sinoite (disilicon dinitride oxide), B at an interstitial site (Bᵢ), in the lowest-energy configuration along its migration path / hybrid DFT (HSE06) (remark: not checked against measurements) / relaxation volume in charge state -1 with the Fermi level at the valence band maximum 11.2 Å3 / relaxation volume in charge state -1 with the Fermi level at the conduction band minimum 1.9 Å3
fifth transition state in the aqueous cleavage of the Si-O bond of SiF3-OB(OH)3⁻ (a cluster model of borosilicate glass) by H3PO4, 3 further explicit waters, etchant at 1 mol/L, associative path; at this point: Si-O breaks / B3LYP-D4/C-PCM / length of the Si–O bond to the leaving group 2.450 Å / magnitude of the imaginary wavenumber 60 cm^-1
PSG with a 1:8 P:Si atomic ratio (modeled as Si₃₂P₄O₇₄), reaction P-O + NH3 → P-NH2 + H-O of one molecule with one P-O bond, P–O scission at a site chosen as representative, 1.57 Å bond, target P bound to 4 O, leaving-group O shared by 1 P and 1 Si with a bridging angle of 134° / r2SCAN on r2SCAN+rVV10 geometries (remark: not checked against measurements; the glass is a bond-switching model) / pre-reactive complex energy relative to the separated reactants (free molecule and empty glass) -0.22 eV
CH₂CHCHC(ads) on Al₃Sc(111) with Al/Sc termination / optB88-vdW//rev-vdW-DF2 (remark: the same calculation in rev-vdW-DF2 missed its lab check) / E_form using CH₄ gas and H₂ gas as references 4.06 eV
the reaction Si2H6* → 2 SiH3* on Rh(111) precovered with 9.9 Si per nm², 1.01 nm² cell / r2SCAN+rVV10//rev-vdW-DF2 (remark: not checked against measurements; the slab's lower magnetic state isn't used) / energy change of the surface reaction, each species adsorbed on its own -1.63 eV
Zn–Lu pair (neutral atoms, isolated), lowest unrestricted SCF solution located / scalar-relativistic r2SCAN / number of spin-up minus spin-down electrons with the atoms 1.4 Å apart 3 / number of spin-up minus spin-down electrons with the atoms 1.5 Å apart 3 / number of spin-up minus spin-down electrons with the atoms 1.6 Å apart 3 / number of spin-up minus spin-down electrons with the atoms 1.8 Å apart 3 / number of spin-up minus spin-down electrons with the atoms 2 Å apart 3 / number of spin-up minus spin-down electrons with the atoms 2.6 Å apart 1
aqueous half-reaction [CuI(H2O)4]⁺ + e⁻ ⇌ [CuI(H2O)3] + H2O / ωB97M-V/SMD//B3LYP-D4 with no outer waters and a literature proton hydration energy (remark: this method missed its lab check; the method's mean absolute error on like measurements is 0.49 V) / E°_red (vs. SHE) 0.91 V
*Co(PF₃) → *Co + *PF₃ on Co(0001) / rev-vdW-DF2 (remark: this method missed its lab check; a bond is so stretched that an adsorbate may be little more than its pieces; a ligand is bound by another atom than usual; no saddle, as the path falls straight to the products; the top lies below the separated reactants or products) / energy barrier of the proposed pathway from the adsorbed reactant -0.04 eV
the aqueous oxidation of the Ge-Si bond of Ge(SiH3)F2-SiH3 (a cluster model of SiGe) by peracetic acid, 3 further explicit waters, etchant at 1 mol/L, multistep oxidation / ωB97M-V/SMD//B3LYP-D4 (remark: this method missed its lab check) / ΔG(separated reactants → reactant complex) at 25 °C 19.3 kJ mol⁻¹ / relative Gibbs energy of TS1 (Si-O bond forming and H transfer, 25 °C, separated reactants taken as zero) 51.9 kJ mol⁻¹ / free energy ΔG of the first reaction intermediate (scissile bond intact) relative to the separate reactants at 25 °C 32.8 kJ mol⁻¹ / Gibbs free energy of the second intermediate (bond cleaved, nothing in its place) relative to the separated reactants at 25 °C 34.3 kJ mol⁻¹ / Gibbs energy of the third transition state relative to the separated reactants (Ge-O forms, O-O breaks and H transfer, 25 °C) 63.4 kJ/mol / free energy of the product complex with respect to the isolated reactants at 25 °C -436.8 kJ mol⁻¹
the gas-phase reaction Ir(acac)3 → Ir(acac)2 + acac, acac: acetylacetonato / a collision-limit estimate on ωB97M(2)//PBE0-D3(BJ) (remark: not checked against measurements) / log10 of the upper-bound first-order rate constant (s⁻¹) in the high-pressure limit at 200 °C -14.4 / log10 of the upper-bound first-order rate constant (s⁻¹) in the high-pressure limit at 300 °C -7.9 / log10 of the upper-bound first-order rate constant (s⁻¹) in the high-pressure limit at 400 °C -3.4
zinc-blende Si₀.₅Ge₀.₅, F at an interstitial site (Fᵢ), an ordered alloy, charge 0, spin 1/2, about Cs symmetry, nucleus: Ge with 4 Si at 2.38 to 2.41 Å, 3.27 Å from the atom with the most spin, mean of 2 alike / DD-PBE0 on HSE06 geometries (remark: this charge is never the stable one; the isotropic part lacks core polarization) / ⁷³Ge isotropic HF parameter a -15.2 MHz / anisotropic ⁷³Ge hyperfine coupling constant b (A∥ = a + 2b) 0.18 MHz
alpha-GeSe (Pnma), Al on Ge's site / G₀W₀@r2SCAN + r2SCAN+rVV10 relaxation energies (remark: not converged with the cell's size; not checked against measurements) / ε(+1/0) − Ev 0.65 eV / acceptor ionization energy (0/−1) 0.78 eV
gaseous BMe2(NCO)⁺, doublet, cation of: (isocyanato)dimethylborane / ωB97X-D3(BJ) / center-to-ligand B-C separation 1.648 Å / interatomic distance d(B-N) 1.344 Å / C–B–C angle 107 degrees / smallest carbon–boron–nitrogen angle 126 degrees / maximum C–B–N valence angle 127 degrees
Ru single atom + V_Te(top) + V_Te(bottom), same column, in free-standing 1H-MoTe₂ monolayer, at its adsorption site / r2SCAN+rVV10 (remark: this method missed its lab check) / out-of-plane distance from the centre plane of the sheet 0.65 Å
polar orthorhombic (Pca21) ZrO2 with Er on 12.5% of the cation sites and compensating vacancies on 3.12% of the O sites, stress-free, one quasi-random Zr28Er4O62 cell, single domain, axis 1 the long one and 3 along the polarization as counted from fluorite / hybrid DFT (HSE06) (remark: not checked against measurements; a more distorted form of the stress-free polar phase is lower) / elastic tensor component C44 73 GPa / elastic tensor component C55 65 GPa / elastic tensor component C66 98 GPa
Cl substituting for Al at the Σ5 (210)[001] symmetric tilt grain boundary in CsCl-type NiAl, 2.73 solute atoms per nm² / LAK + Landauer transport (remark: the same calculation in r2SCAN missed its lab check on pure metals' clean boundaries; may not be converged) / added area-specific resistance vs. the undoped boundary 0.143 fΩ m² / areal resistance 0.994 fΩ m² / mean electron reflectivity 50.2 % / G/A (Landauer) 0.5049 ×10¹⁵ S/m²